formula, symmetry, method, largest site-resolved magnetic moment [Bohr magnetons], magnetisation μ0M [T], min(E_non-FM) − EFM [meV per magnetic atom]
orthorhombic MnScGaS₄, Imma, DFT (r2SCAN), 4.30, 0.00, -18